IrSnSe in P21/c was studied in r2SCAN, where its calculated smallest direct gap equals 1.023 eV.
InS2Sc in P6_3/mmc was studied in r2SCAN, where its calculated smallest direct gap equals 1.614 eV.
CdPSb in I2_12_12_1 (lattice parameters set to CdAsP values) was studied in WC (remark: doubtful: the gap is so narrow that the bands may be crossed or inverted), where its calculated smallest direct gap equals 0.822 eV.
Within rev-vdW-DF2, orthorhombic SiS2 in Ibam (-1% uniaxial strain along [100]) is found to have a calculated smallest direct gap of 2.901 eV.
Within HSE06, Mg2CdZnSe4 in Amm2 is found to have a calculated smallest direct gap of 2.562 eV.
BaSnSr in P4/nmm (lattice parameters set to BaCaSn values) was studied in MS0 (remark: doubtful: the gap is so narrow that the bands may be crossed or inverted), where its calculated smallest direct gap equals 0.096 eV.
S4Se6Sn4Ti in P3m1 ((0001) biaxial strain, ε = +2.25%) was studied in rVV10, where its calculated smallest direct gap equals 0.252 eV.
Within HSE06, KSbF6 in R-3 is found to have a calculated smallest direct gap of 7.666 eV.
Al5AsN2P2 in I-4m2 (pressurized to 3 GPa) was studied in DD-PBE0, where its calculated smallest direct gap equals 2.552 eV.
LiTaIrAl in F-43m (+1.5% biaxial strain in the (001) plane) was studied in HSE06, where its calculated smallest direct gap equals 1.930 eV.
H2HfSe in R-3m ((0001) biaxial strain, ε = -2%) was studied in rVV10, where its calculated smallest direct gap equals 0.970 eV.
Within HISS+SOC, Ag3I4Li in I-42m is found to have a calculated smallest direct gap of 3.203 eV.